First-principles data

[r²SCAN] AlPd₁₂Y₄ (space group #229): average Y Bader charge = 1.78 e, average Pd Bader charge = -0.75 e, average Al Bader charge = 1.93 e
[r²SCAN] Ge₂InNa₅ (space group #11): average Na Bader charge = 0.78 e, average In Bader charge = -0.53 e, average Ge Bader charge = -1.68 e
[r2SCAN+rVV10] AgBiNa₂ (space group #63): average Na Bader charge = 0.80 e, average Ag Bader charge = -0.38 e, average Bi Bader charge = -1.23 e
[r2SCAN+rVV10] C3H2CuN7 (space group P21/c): average Cu Bader charge = 0.80 e, average C Bader charge = 1.08 e, average N Bader charge = -0.68 e, average H Bader charge = 0.37 e
[r²SCAN] CoLa₄Mg (space group #216): average La Bader charge = 0.60 e, average Mg Bader charge = -0.60 e, average Co Bader charge = -1.65 e
[r²SCAN] AgRhSr₂ (space group #123): average Sr Bader charge = 1.25 e, average Rh Bader charge = -1.54 e, average Ag Bader charge = -0.96 e
[r²SCAN] Pt4Au2Si7 (space group C2/m): average Pt Bader charge = -1.77 e, average Au Bader charge = -0.38 e, average Si Bader charge = 1.12 e
[r²SCAN] CuPd₄Sn₂Sr (space group #166): average Sr Bader charge = 1.40 e, average Pd Bader charge = -0.65 e, average Cu Bader charge = 0.24 e, average Sn Bader charge = 0.48 e
[r²SCAN] Co₃Ge₄Sc₂ (space group #64): average Sc Bader charge = 1.55 e, average Co Bader charge = -0.38 e, average Ge Bader charge = -0.49 e
[r²SCAN] Au₂Ca₃PdSn₃ (space group #189): average Ca Bader charge = 1.40 e, average Pd Bader charge = -1.00 e, average Au Bader charge = -1.39 e, average Sn Bader charge = -0.14 e
[r²SCAN] LuRuB2 (space group Pnma): average Lu Bader charge = 1.64 e, average Ru Bader charge = -0.42 e, average B Bader charge = -0.61 e
[r2SCAN+rVV10] C17H13AgClN3S (space group P-1): average Ag Bader charge = 0.47 e, average C Bader charge = 0.17 e, average N Bader charge = -1.32 e, average H Bader charge = 0.08 e, average S Bader charge = 0.27 e, average Cl Bader charge = -0.66 e
[r²SCAN] BeH₃Rb (space group #14): average Rb Bader charge = 0.84 e, average Be Bader charge = 1.63 e, average H Bader charge = -0.82 e
[r²SCAN] Cs₃NaSi₄ (space group #63): average Cs Bader charge = 0.71 e, average Na Bader charge = 0.80 e, average Si Bader charge = -0.74 e
[r2SCAN+rVV10] Br₆InLu (space group #5): average Lu Bader charge = 2.04 e, average In Bader charge = 1.53 e, average Br Bader charge = -0.60 e
[r2SCAN+rVV10] CeClN (space group #166): average Ce Bader charge = 2.10 e, average N Bader charge = -1.43 e, average Cl Bader charge = -0.67 e
[r2SCAN+rVV10] Ba₂Ge₂SrZn₂ (space group #166): average Ba Bader charge = 0.80 e, average Sr Bader charge = 1.39 e, average Zn Bader charge = -0.20 e, average Ge Bader charge = -1.23 e
[r²SCAN] Ni₆Pt₂V (space group #12): average V Bader charge = 1.31 e, average Ni Bader charge = 0.05 e, average Pt Bader charge = -0.80 e
[r²SCAN] CoLa₆Ru (space group #148): average La Bader charge = 0.63 e, average Co Bader charge = -1.77 e, average Ru Bader charge = -2.04 e
[r²SCAN] Cr₈HfTa₃ (space group #156): average Hf Bader charge = 1.36 e, average Ta Bader charge = 0.65 e, average Cr Bader charge = -0.41 e
[r²SCAN] CaO₈Sr₂V₂ (space group #166): average Sr Bader charge = 1.65 e, average Ca Bader charge = 1.69 e, average V Bader charge = 2.24 e, average O Bader charge = -1.18 e
[r²SCAN] Ba2PdGa5 (space group Cmcm): average Ba Bader charge = 1.20 e, average Pd Bader charge = -0.91 e, average Ga Bader charge = -0.30 e
[r2SCAN+rVV10] C22H28MnN4O6 (space group P-1): average N Bader charge = -1.33 e, average H Bader charge = 0.14 e, average Mn Bader charge = 1.57 e, average C Bader charge = 0.34 e, average O Bader charge = -1.30 e
[r2SCAN+U] CNa₂O₇PV (space group #4): average Na Bader charge = 0.90 e, average V Bader charge = 2.03 e, average C Bader charge = 2.32 e, average P Bader charge = 3.88 e, average O Bader charge = -1.43 e
[r²SCAN] GaMg₃Pt₂ (space group #72): average Mg Bader charge = 1.56 e, average Pt Bader charge = -2.55 e, average Ga Bader charge = 0.41 e
[r²SCAN] P₃ScY₂ (space group #164): average Y Bader charge = 1.84 e, average Sc Bader charge = 1.74 e, average P Bader charge = -1.81 e
[r²SCAN] BPd₂Pt₆ (space group #225): average Pd Bader charge = 0.17 e, average Pt Bader charge = -0.16 e, average B Bader charge = 0.59 e
[r²SCAN] Ca₆GaSn₂ (space group #189): average Ca Bader charge = 1.30 e, average Ga Bader charge = -2.79 e, average Sn Bader charge = -2.50 e
[r2SCAN+rVV10] As2Se2S (space group P-1): average As Bader charge = 0.58 e, average Se Bader charge = -0.31 e, average S Bader charge = -0.54 e
[r²SCAN] CoPt3Ge4 (space group Pm): average Co Bader charge = 0.08 e, average Pt Bader charge = -0.69 e, average Ge Bader charge = 0.50 e
[r²SCAN] AgHf₂Mo (space group #123): average Hf Bader charge = 1.19 e, average Mo Bader charge = -1.23 e, average Ag Bader charge = -1.15 e
[r²SCAN] GaMoTaTi (space group #99): average Ti Bader charge = 1.18 e, average Ta Bader charge = 0.52 e, average Mo Bader charge = -0.78 e, average Ga Bader charge = -0.92 e